formula	system	method	remark	ferroelectric switching barrier [meV per formula unit]	energy of the polarization-reversed state with respect to the starting state, for a fixed dopant arrangement [meV per formula unit]	spontaneous polarization P<sub>s</sub> (half the switched charge along c) [μC/cm²]
In-doped wurtzite AlN with In on 8.33% of cation sites	stress-free, one quasi-random Al44In4N48 cell, uniform polarization reversal through the layered hexagonal structure	r²SCAN+rVV10	not checked against measurements	266.4	0.1	132.5